Compound	System	Method	Remark	Result
the Σ5 (210)[001] symmetric tilt grain boundary in rock-salt TaC	-	r2SCAN	not checked against measurements	γ_GB 1.807 J/m²; interfacial excess volume per unit area 1.01 Å
a-In2O3:H_i	charge -1, H bonded to an O whose In neighbours lie at 2.09, 2.40, 2.49 Å, next O at 1.92 Å from the H	r2SCAN	a learned potential made the glass; this method's wavenumbers just missed their lab check	harmonic O–H stretch wavenumber 3437 1/cm; O-H bond length 0.982 Å; net Bader charge of H 0.62 e